Computed values

CaHfNi2 (P4/mmm), Cd substituting for Ca, 25% Cd by DFT-LDA -> electronic density of states near the Fermi level (within about 0.4 eV) 0.601 states/eV per atom